Calculated properties

| Compound | Space group | Method | Result |
|---|---|---|---|
| L12 Ni3Ge | - | MS2 | mean atomic volume 10.9 Å³/atom |
| Mg2GdCu | I4/mmm | MACE-MPA-0 (machine-learned potential) | formation energy 0.07 eV per atom |